Simulation summary

crystal & case & theory & remark & average Born effective charge of Zr [e] & average Born effective charge of O [e] \\
\hline
monoclinic P21/c ZrO₂ & clamped to the polar phase's (111) plane at -1% biaxial strain, in its own lowest orientation & r2SCAN+rVV10 & the monoclinic phase is strongly distorted & 5.34 & -2.67 \\